Calculated properties

Within rev-vdW-DF2, ordered As₂Te₁.₅S₁.₅ (Cm, monoclinic) is found to have a theoretical band gap Eg of 0.7 eV.